Simulation summary

Task: estimate the RS-DDH+SOC result for CaTlO6Br in P312 (on the lattice of CaTlO6I).
Answer: calculated band gap 2.82 eV

Task: estimate the hybrid DFT (HSE06) result for RbCdIrBr5Cl in P1.
Answer: calculated band gap 3.39 eV

Task: estimate the optB88-vdW result for LuSeO₃F in P2₁/m.
Answer: calculated band gap 4.08 eV

Q: What does hybrid DFT (HSE06) give for K₂PtAs₂ in Cmcm (fixed K₂PtP₂ cell)?
A: The calculated band gap is 1.09 eV.

Q: What does DFT (PBEsol) give for Ba₂AlSi in Amm2?
A: The calculated band gap is 0.00 eV.

Task: estimate the hybrid DFT (HSE06) result for TaNbPd₁₀ in C2/m.
Answer: calculated band gap 0.00 eV

Q: What does hybrid DFT (HSE06) give for YAlIn2F8 in P-1?
A: The calculated band gap is 3.40 eV.

Q: What does r2SCAN+SOC give for ZnYSn₂ in P4/mmm (fixed MgYSn₂ cell)?
A: The calculated band gap is 0.00 eV.

Task: estimate the evGW0@r2SCAN result for CaO in P4₂/mnm.
Answer: calculated band gap 4.89 eV
In experiments on CaO (Fm-3m), the band gap is 6.9 eV (direct, from optical data).

Q: What does DFT (r2SCAN) give for CaLu₃ in P6̄m2?
A: The calculated band gap is 0.00 eV.

Q: What does r2SCAN+D3(BJ) give for SrTiO₃ in Imma?
A: The calculated band gap is 2.34 eV.
Measurements on SrTiO3 (perovskite) find a band gap of 3.2 eV (n-type anode, band-gap light photon energy).

Q: What does DFT-LDA give for Li3SbSe2Te2 in Cmm2?
A: The calculated band gap is 1.03 eV.

Q: What does hybrid DFT (HSE06) give for SrCa₂Se₃ in P3̄m1?
A: The calculated band gap is 3.00 eV.

Task: estimate the hybrid DFT (HSE06) result for parascandolaite (KMgF₃).
Answer: calculated band gap 9.59 eV

Task: estimate the DFT-LDA result for Zr₂AlSi₂ in C2/c.
Answer: calculated band gap 0.00 eV

Q: What does hybrid DFT (HSE06) give for Ir₂CdAl in P4/mmm (fixed Ir₂ZnAl cell)?
A: The calculated band gap is 0.00 eV.